1. L11 CoPt, (11-20) facet, 9.3 Å film: DFT (PBEsol) density of states within about 0.2 eV of the Fermi level 1.247 states/eV per atom, spin polarisation near the Fermi level -64.14 %, largest spin moment on one atom 2.010 μB
2. tungsten molybdenum silicide (WMoSi4), (100) surface slab, about 8 Å thick ({001} on the underlying tetragonal axes), with As for the outermost Si: DFT (PBE) density of states within about 0.2 eV of the Fermi level 0.740 states/eV per atom
3. AgCuAl intermetallic in P3m1, No. 156, (11-20) facet, 4.2 Å film: RPBE density of states within about 0.2 eV of the Fermi level 0.537 states/eV per atom
4. sodium aluminum germanide (NaAlGe) in P4/nmm, No. 129, (100) facet, 10.5 Å film: DFT (r2SCAN) density of states within about 0.2 eV of the Fermi level 0.159 states/eV per atom
5. TaNbC2 in P-6m2, (11-20) surface, 9.2 Å film: DFT (LDA) density of states within about 0.2 eV of the Fermi level 0.360 states/eV per atom
6. Pb3CSe in P3m1, No. 156, nanosheet, 2 layers: rev-vdW-DF2 density of states within about 0.2 eV of the Fermi level 0.423 states/eV per atom
7. palladium monoselenide in P6_3/mmc, No. 194, (10-10) facet, 9.9 Å film: PW91 density of states within about 0.2 eV of the Fermi level 0.539 states/eV per atom
8. hafnium molybdenum silicide (HfMoSi) in Pnma, No. 62, (001) facet, 16.4 Å film: DFT (PBE) density of states within about 0.2 eV of the Fermi level 0.535 states/eV per atom